Calculated properties

[r²SCAN] CPtSc3 (Imma, orthorhombic): color coordinate L* = 72, a* value = -5, b* (CIELAB color) = 1, CIELAB chroma C* = 5
[r²SCAN+rVV10] Br4RbSTa (C2, monoclinic): energy separation between the two highest valence bands = 0.02 eV
[r²SCAN] B2Mn2Si (Cmmm, orthorhombic): density of electronic states at εF = 0.17 per eV per atom
[r²SCAN] Ruddlesden–Popper O10Ru3Sr4 (Cmce, orthorhombic): hyperbolic bandwidth = 0.19 eV, average interband ε₂ between 800 and 2500 nm = 6.0
[r²SCAN] Ga4InZn (C2/m, monoclinic): mean net atomic charge of Zn from Bader analysis = 0.01 e, mean net atomic charge of In from Bader analysis = 0.29 e, mean net atomic charge of Ga from Bader analysis = -0.08 e
[r²SCAN] ordered Hf0.75Ti0.25In (Pmna, orthorhombic): density of electronic states at εF = 0.70 per eV per atom
[r²SCAN+rVV10] Ba6BrI3Sb2 (C2/m, monoclinic): ⟨V_Bader⟩(Ba) = 31.5 Å³, ⟨V_Bader⟩(Sb) = 57.8 Å³, ⟨V_Bader⟩(I) = 53.8 Å³, ⟨V_Bader⟩(Br) = 42.0 Å³
[r²SCAN] AgF6InNa (P4_2nm, tetragonal): ⟨V_Bader⟩(Na) = 8.0 Å³, ⟨V_Bader⟩(Ag) = 15.5 Å³, ⟨V_Bader⟩(In) = 11.4 Å³, ⟨V_Bader⟩(F) = 15.6 Å³